Simulation summary

formula, symmetry, system, method, remark, result
Y3PdZn3Si2, P31m, "neutral Y vacancy, 27-atom cell", r²SCAN, -, density of electronic states g(E) within roughly 0.4 eV on either side of the Fermi level 0.414 states/eV per atom
ordered Ni2Ge0.5Si0.5, P4mm, -, GGA-PBEsol, -, density of electronic states g(E) within roughly 0.4 eV on either side of the Fermi level 0.309 states/eV per atom
Sc2BiS, R-3m, "Cl at the S position (Cl_{S}), 1 of 7 replaced", HISS, -, density of electronic states g(E) within roughly 0.4 eV on either side of the Fermi level 0.338 states/eV per atom
ordered Ta0.25Nb0.75Co2, P3m1, "neutral missing Co atom (v_{Co}) (site 2 of 4), supercell size: 36 atoms", MS-PBEl, -, density of electronic states g(E) within roughly 0.4 eV on either side of the Fermi level 1.198 states/eV per atom; spin polarization near the Fermi level -0.34 %; total spin moment per cell 31.75 Bohr magnetons; maximum local spin moment 1.592 Bohr magnetons
Ba2MgAu3Zn4, P-4m2, "Mn at the Mg position (Mn_{Mg}), 1 of 4 replaced", optB88-vdW, -, density of electronic states g(E) within roughly 0.4 eV on either side of the Fermi level 0.522 states/eV per atom; spin polarization near the Fermi level -7.70 %; total spin moment per cell 3.808 Bohr magnetons; maximum local spin moment 4.084 Bohr magnetons
Pd2Bi, P-62m, -, GGA-PBEsol, -, density of electronic states g(E) within roughly 0.4 eV on either side of the Fermi level 0.478 states/eV per atom
Ti5Si3, I4/mcm, "neutral C interstitial, 32-atom cell", HSE03, -, density of electronic states g(E) within roughly 0.4 eV on either side of the Fermi level 0.749 states/eV per atom
ordered NbAs0.25P0.75, Cm, "C at the As position (C_{As}) (site 1 of 2), 1 of 4 replaced", r²SCAN, "doubtful: the average over energy may be far from the value at the Fermi level itself, and can even change the other way", density of electronic states g(E) within roughly 0.4 eV on either side of the Fermi level 0.337 states/eV per atom
Ni8AgCu4Sn3, Pmmm, "Cd at the Sn position (Cd_{Sn}) (site 1 of 2), 1 of 6 replaced", r²SCAN, -, density of electronic states g(E) within roughly 0.4 eV on either side of the Fermi level 0.481 states/eV per atom
Y8Sb3PTe4, R-3m, "neutral missing Y atom (v_{Y}) (next to 1 P, 2 Sb and 3 Te), supercell size: 32 atoms", GGA-PBEsol, -, density of electronic states g(E) within roughly 0.4 eV on either side of the Fermi level 0.320 states/eV per atom
Fe4GaAl3, Pmmm, "Ru substituting for Fe (next to 8 Al), 1 in 16", r²SCAN, doubtful, density of electronic states g(E) within roughly 0.4 eV on either side of the Fermi level 0.723 states/eV per atom; spin polarization near the Fermi level -37.28 %; total spin moment per cell 16.92 Bohr magnetons; maximum local spin moment 2.673 Bohr magnetons
ZrPdIn5, P4/mmm, "neutral interstitial In (In_{i}), supercell size: 28 atoms", MS-PBEl, -, density of electronic states g(E) within roughly 0.4 eV on either side of the Fermi level 0.477 states/eV per atom
MgAg3Ga3, R-3, "neutral Ag-on-Mg antisite, 28-atom cell", r²SCAN, -, density of electronic states g(E) within roughly 0.4 eV on either side of the Fermi level 0.234 states/eV per atom
Co2AuS4, I41/amd, "neutral missing S atom (v_{S}), supercell size: 28 atoms", HSE, -, density of electronic states g(E) within roughly 0.4 eV on either side of the Fermi level 0.225 states/eV per atom
Sr2Pt3AgSn4, P-4m2, -, rev-vdW-DF2, -, density of electronic states g(E) within roughly 0.4 eV on either side of the Fermi level 0.458 states/eV per atom
Lu2Cu2Co2AsP3, C2, -, GGA-PBEsol, -, density of electronic states g(E) within roughly 0.4 eV on either side of the Fermi level 0.363 states/eV per atom; mixing energy relative to LuCuCoP2 and LuCuCoAs2 in the I-4m2 structure 6.388 meV atom⁻¹
La2Ni4AuSb3, P-4m2, "neutral interstitial Sb (Sb_{i}), supercell size: 30 atoms", GGA-PBEsol, -, density of electronic states g(E) within roughly 0.4 eV on either side of the Fermi level 0.533 states/eV per atom
ZrInSb2, Amm2, "Ti at the Zr position (Ti_{Zr}), 1 of 6 replaced", r2SCAN+rVV10, -, density of electronic states g(E) within roughly 0.4 eV on either side of the Fermi level 0.343 states/eV per atom
AlB2-type yttrium diboride, P6/mmm, -, rev-vdW-DF2, -, density of electronic states g(E) within roughly 0.4 eV on either side of the Fermi level 0.344 states/eV per atom
YbBi2O4Cl, P4/mmm, "neutral Yb vacancy, 32-atom cell", TPSS, -, density of electronic states g(E) within roughly 0.4 eV on either side of the Fermi level 0.626 states/eV per atom
BaCaZn2Sn2, P-3m1, -, r²SCAN, -, density of electronic states g(E) within roughly 0.4 eV on either side of the Fermi level 0.196 states/eV per atom
Ca2ScRh7P3, I-4m2, "neutral missing P atom (v_{P}) (5-fold site), supercell size: 26 atoms", r²SCAN, -, density of electronic states g(E) within roughly 0.4 eV on either side of the Fermi level 0.613 states/eV per atom
HfCo4Ge6, I-42m, -, HSE03, -, density of electronic states g(E) within roughly 0.4 eV on either side of the Fermi level 0.401 states/eV per atom
rock-salt indium phosphide, Fm-3m, -, N12, -, density of electronic states g(E) within roughly 0.4 eV on either side of the Fermi level 0.475 states/eV per atom